| crystal | system | functional | remark | result |
|---|---|---|---|---|
| Ga vacancy near the interface of Al2O3 on GaN(0001) | 0.8-Å depth in GaN relative to interface 1, (0001) (Ga-polar) GaN face adjoining Al2O3, bonded to 3 N plus 1 O atoms | HSE06 | one site in one model | net spin moment (charge state -3) 0.00 μB; shortest distance across the vacancy, N-N (charge state -3) 3.46 Å |
| Ir atom occupying an Ti site in amorphous Ti35Al15N50 | arithmetic mean over sites | r2SCAN | not checked against measurements; a learned potential made the glass; some hops don't start from their lowest state; some hops differ from the host atom's; sites were chosen for an easy hop of the host's atom | binding energy to a neighbouring Ti vacancy (positive if they attract) 0.09 eV; activation energy of the vacancy hop relative to Ti's own (barrier difference less binding) -0.03 eV |
| gas-phase dissociative electron attachment e⁻ + ZrCl3(OMe) → ZrCl3 + OCH3⁻ | - | B2GP-PLYP-D3(BJ)//ωB97X-D3(BJ) | not checked against measurements | thermochemical threshold energy at 0 K 3.61 eV |
| NH3 adsorbed on (110)-oriented molybdenum after prior adsorption of 2.3 C₅H₅ groups per nm² | periodic surface cell of 1.75 square nanometres | optB88-vdW//rev-vdW-DF2 | the same calculation in rev-vdW-DF2 missed its lab check on clean surfaces | adsorption energy (negative if bound) -0.89 eV |